First-principles data

When stannite-type CZGeS is calculated with r2SCAN, the calculated energy gap is 0.77 eV. In experiments on Cu2ZnGeS4 (I-42m), the band gap is 2.25 eV (stannite, 300 K, direct).